formula	case	theory	remark	O 1s BE shift (initial state only) vs. mean O BE of the defect-free film [eV]	initial-state O 1s core-level shift (CLS) from the same atom's binding energy in the pristine structure [eV]
amorphous InGaZnO4 of low density (4.75 g/cm³)	O atom (bonded to 2 In and 1 Zn; 2.83 Å from the defect) at interstitial H (charge -1; as H on metal; nearest metals Ga at 1.6 Å, In at 2.9 Å, Zn at 2.9 Å, In at 3.1 Å and Zn at 3.1 Å)	r²SCAN	not checked against measurements; a learned potential made the glass; the structure isn't a minimum in HSE06; usually not the lowest form at this charge; includes a lasting rearrangement of the glass; without the cell's charged background, about 0.2 eV higher per unit of positive charge; with the core hole its sign may differ	-0.32	0.06